Calculated properties

formula  symmetry  system  functional  nearest-neighbour Nb–N distance, charge state +2 [Å]  off-centre displacement of the Nb atom at charge +2 [Å]  nearest-neighbour Nb–N distance, charge state +1 [Å]  off-centre displacement of the Nb atom at charge +1 [Å]  nearest-neighbour Nb–N distance, charge state 0 [Å]  off-centre displacement of the Nb atom at charge 0 [Å]
Al7BN8  Cm, no. 8  Nb dopant on a B site, atomically ordered alloy  DD-RSH-CAM  1.93  0.14  1.96  0.25  2.08  0.32